Compound & Space group & Method & E − E(R3m ordering) [meV per atom] \\
\hline
In$_{2}$AsSb & Ima2 & DFT (PBEsol) & -1.857 \\
WMo$_{3}$Se$_{8}$ & Cm & HSE06+D3 & 0.013 \\